{"compound": "AgTi2S4", "space_group": "C2/c, monoclinic", "method": "r²SCAN", "magnetic moment [μB/atom]": 0.00}
{"compound": "Lu7Pt2Sb2", "space_group": "Imm2, orthorhombic", "method": "GGA-PBE", "magnetic moment [μB/atom]": 0.00}
{"compound": "SrSe11O23", "space_group": "Pm, monoclinic", "method": "r2SCAN+rVV10", "magnetic moment [μB/atom]": 0.00}
{"compound": "K3Li(NO3)4", "space_group": "R3, rhombohedral", "method": "r2SCANh", "magnetic moment [μB/atom]": 0.00}
{"compound": "Bi2ThSbO4F5", "space_group": "P2_1/m, monoclinic", "method": "r²SCAN", "magnetic moment [μB/atom]": 0.00}
{"compound": "BaThI6", "space_group": "P-31c, trigonal", "method": "r2SCAN+rVV10", "magnetic moment [μB/atom]": 0.00}
{"compound": "CaMnTc2O6", "space_group": "R3, rhombohedral", "method": "r²SCAN", "magnetic moment [μB/atom]": 0.50}
{"compound": "ScInZr2S6", "space_group": "P6_3/mcm, hexagonal", "method": "r2SCAN+rVV10", "magnetic moment [μB/atom]": 0.00}